{"compound": "Sr2Ir", "space_group": "Fm-3m", "method": "r2SCAN meta-GGA", "formation energy [eV atom⁻¹]": -0.12}